First-principles data

compound & case & functional & remark & E$_{vac}$ − E$_{F}$ [eV] \\
\hline
HfS$_{2}$Se$_{2}$Sn & two-dimensional (2D) nanosheet, uniaxial strain ε$_{yy}$ = -2%, y in-plane and ⊥ shortest lattice vector & PBEsol & doubtful & 5.9 \\
CrTe$_{2}$ & two-dimensional (2D) nanosheet & PBEsol & not the ground state & 5.3 \\
LaTe3 & sheet & PBE & - & 5.1 \\
MoS$_{2}$Se$_{2}$Sn & two-dimensional (2D) nanosheet & HSE06 & doubtful & 5.7 \\
ordered TiS$_{0.5}$Se$_{1.5}$ & two-dimensional (2D) nanosheet & r2SCAN & - & 5.5 \\
Hf4S3Te3Se2 & sheet, -2% biaxial strain in its plane & PBEsol & doubtful & 5.1 \\
Br$_{2}$Cu & two-dimensional (2D) nanosheet & PBEsol & - & 6.1 \\
Zr2VWTe8 & sheet & PBEsol & not the ground state & 4.7 \\